Calculated properties

When Si₃N₄ (P6₃/m) (β-Si₃N₄ structure, under hydrostatic tensile stress) is calculated with HSE06 on r²SCAN geometries (remark: not checked against measurements), the theoretical strength in hydrostatic tension estimated at the r2SCAN peak-stress strain is 45.2 GPa. We ran DFT (r2SCAN) on TiN (Fm-3m) (in hydrostatic tension) (remark: not checked against measurements; run without spin, though a magnetic state lies lower at the highest stress; in r2SCAN an instability sets in before the peak) and found that its theoretical strength in hydrostatic tension at the first true-stress peak is 50.7 GPa, its nominal mean linear strain at the stress peak is 16 % and its σ_ideal/(3B) is 0.057.